Calculations on the reaction B-N + HBr → B-Br + H-N of one molecule with one B-N bond in amorphous sp²-bonded BN (at one 1.44 Å bond picked as typical, with the attacked B bonded to 3 N, and the leaving N to 3 B at angles of 110° and 119° to the bond) with rev-vdW-DF2 on r²SCAN+rVV10 geometries (remark: barely checked against measurements; the glass is a bond-switching model; probably about 0.2 eV too low, to judge by coupled cluster on molecules; the highest of 3 saddles) yield an energy of the activated complex relative to the free gas and the bare glass of 2.63 eV and an activation energy relative to the molecule's lowest-energy state next to the bond of 2.13 eV.

Calculations on the reaction Si-O + HF → Si-F + H-O of one molecule with one Si-O bond in Na2Si2O5 glass (avg. over 3 typical bond sites) with rev-vdW-DF2 on r²SCAN+rVV10 geometries (remark: barely checked against measurements; a learned potential made the glass; probably about 0.2 eV too low, to judge by coupled cluster on molecules; the search is unsure in glasses with a metal; at some sites a higher saddle may lie on the way) yield an energy of the activated complex relative to the free gas and the bare glass of 0.83 eV.

With r²SCAN on r²SCAN+rVV10 geometries, we obtain for the reaction P=O + HCl → P(Cl)-OH of one molecule with one P=O bond in borophosphosilicate glass (BPSG) with 3 B and 2 P atoms per 14 Si atoms (Si28B6P4O75 cell) (reaction at one representative 1.45 Å bond, the attacked phosphorus lying 1.45, 1.57, 1.57 and 1.58 Å from its four bonded O atoms, the double-bonded oxygen joined to 1 P) (remark: barely checked against measurements; the glass is a bond-switching model; probably about 0.2 eV too low, to judge by coupled cluster on molecules) an energy of the activated complex relative to the free gas and the bare glass of 1.18 eV and an activation energy relative to the molecule's lowest-energy state next to the bond of 1.51 eV.

Calculations on the reaction Se-Se + HBr → Se-Br + H-Se of one molecule with one Se-Se bond in amorphous GeSe2 (mean over 3 typical bonds) with r²SCAN+rVV10 (remark: barely checked against measurements; a learned potential made the glass; probably about 0.2 eV too low, to judge by coupled cluster on molecules; many such bonds gave no path; at some sites the attacked bond doesn't fully break; at some sites it includes a lasting rearrangement of the glass) yield an energy of the activated complex relative to the free gas and the bare glass of 1.11 eV.

With rev-vdW-DF2 on r²SCAN+rVV10 geometries, we obtain for the reaction Hf-O + H2 → Hf-H + H-O of one molecule with one Hf-O bond in amorphous HfAl2O5 (at one 2 Å bond picked as typical, with the attacked Hf bonded to 7 O, and the leaving O to 1 Al and 2 Hf at angles of 103° and 121° to the bond) (remark: barely checked against measurements; a learned potential made the glass; probably about 0.2 eV too low, to judge by coupled cluster on molecules; the search is unsure in glasses with a metal; the attacked bond doesn't fully break) an energy of the activated complex relative to the free gas and the bare glass of 2.32 eV.

Calculations on the etch step (*N)SiF3 + HCl(g) → *NH + SiClF3(g) (HCl breaking the last Si-N back bond; once the site has reacted with 2 HF) on a-Si3N4 surface at coverages of 4.3 nm⁻² for NH2 and 4.3 nm⁻² for NH (initial coordination shell of the reacting Si: 3 F at 1.57, 1.58 and 1.59 Å plus 1 N at 1.68 Å, scissile bond 1.68 Å, supercell area 1.16 nm²) with rev-vdW-DF2//r²SCAN+rVV10 (remark: r2SCAN+rVV10 missed its lab check on barriers; a higher saddle may lie on the way; its edge-sharing tetrahedra may be unusually reactive; one patch of a glass that a learned potential made; one site of one small amorphous model; the reference surface relaxed to a lower form; the surface is metastable, as it has a lower form) yield an energy of the transition state with respect to the infinitely separated reactants of 2.07 eV and a reverse barrier from the adsorbed products of 2.16 eV.

With rev-vdW-DF2 on r²SCAN+rVV10 geometries, we obtain for the reaction Si-H + H2 → Si-H + H2 of one molecule with one Si-H bond in amorphous hydrogenated silicon-rich nitride (SiN:H) with 13 atomic percent hydrogen (simulation cell Si52N56H16) (avg. over 3 typical bond sites) (remark: barely checked against measurements; the glass is a bond-switching model; probably about 0.2 eV too low, to judge by coupled cluster on molecules) an energy of the activated complex relative to the free gas and the bare glass of 2.55 eV and an activation energy relative to the molecule's lowest-energy state next to the bond of 2.39 eV.

Calculations on the reaction B-N + HBr → B-Br + H-N of one molecule with one B-N bond in amorphous SiBCN with 8% H (modelled as Si28B24N54C8H10) (at one 1.44 Å bond picked as typical, with the attacked B bonded to 2 N and 1 C, and the leaving N to 2 B and 1 Si at angles of 98° and 129° to the bond) with r²SCAN+rVV10 (remark: barely checked against measurements; the glass is a bond-switching model; this glass's gap and easiest reactions may be those of defects; probably about 0.2 eV too low, to judge by coupled cluster on molecules; the attacked bond doesn't fully break) yield an energy of the activated complex relative to the free gas and the bare glass of 2.43 eV and an activation energy relative to the molecule's lowest-energy state next to the bond of 0.23 eV.

With rev-vdW-DF2 on r²SCAN+rVV10 geometries, we obtain for the reaction Si-H + CH3OH → Si-OCH3 + H2 of one molecule with one Si-H bond in amorphous Si:H at 10 at.% H concentration (cell composition H12Si108) (typical bond of 1.49 Å, target Si with 1 H and 3 Si neighbours, departing H with 1 Si neighbours) (remark: barely checked against measurements; a learned potential made the glass; some cells of the glass have a lower form; probably about 0.2 eV too low, to judge by coupled cluster on molecules) an energy of the activated complex relative to the free gas and the bare glass of 1.56 eV.

Calculations on the reaction Te-O + NH3 → Te-NH2 + H-O of one molecule with one Te-O bond in amorphous TeO2 (at one 1.95 Å bond picked for a low transition state, with the attacked Te bonded to 4 O, and the leaving O to 2 Te at an angle of 134° to the bond) with r²SCAN on r²SCAN+rVV10 geometries (remark: barely checked against measurements; a learned potential made the glass; probably about 0.2 eV too low, to judge by coupled cluster on molecules; leaves out any barrier to the bond's final parting) yield an energy of the activated complex relative to the free gas and the bare glass of 0.91 eV and an activation energy relative to the molecule's lowest-energy state next to the bond of 0.57 eV.

Calculations on the reaction Ga-O + H2S → Ga-SH + H-O of one molecule with one Ga-O bond in Ga2O3 glass (scission of a representative 2.01 Å bond, with 6 O around the attacked gallium and 3 Ga around the leaving oxygen, whose other bonds lie 107° and 131° from it) with rev-vdW-DF2 on r²SCAN+rVV10 geometries (remark: barely checked against measurements; a learned potential made the glass; other bonds change too; probably about 0.2 eV too low, to judge by coupled cluster on molecules; the search is unsure in glasses with a metal) yield an energy of the activated complex relative to the free gas and the bare glass of 2.79 eV and an activation energy relative to the molecule's lowest-energy state next to the bond of 0.28 eV.

Calculations on the reaction Ge-O + CH3OH → Ge-OCH3 + H-O of one molecule with one Ge-O bond in GeO2 glass (for one representative 1.76 Å Ge–O bond, attacked Ge coordinated by 4 O, leaving O by 2 Ge, Ge–O–Ge angle 126°) with r²SCAN+rVV10 (remark: barely checked against measurements; a learned potential made the glass; probably about 0.2 eV too low, to judge by coupled cluster on molecules; the attacked bond doesn't fully break) yield an energy of the activated complex relative to the free gas and the bare glass of 0.78 eV and an activation energy relative to the molecule's lowest-energy state next to the bond of 1.52 eV.